DFT results

Compound; Symmetry; Functional; Remark; Result
In₂Zr₃Te₆; C2/m; Boltzmann equation in r2SCAN; "without scattering by electrons; metallic, and in good metals electrons carry most of the heat; the lattice part leaves out scattering by electrons, so may be too high"; "ratio of largest to smallest principal lattice thermal conductivity at 300 K from the phonon Boltzmann equation at the r²SCAN level 2.11; minimum over directions of the lattice thermal conductivity κl at 300 K from r2SCAN Boltzmann transport 0.39 W m-1 K-1; κl,avg (300 K, phonon BTE, r2SCAN) 0.65 W m-1 K-1"
Ti8ON7; Fm-3m; DFT-r2SCAN; -; "shear modulus 186 GPa; Young's modulus (Y) 458 GPa"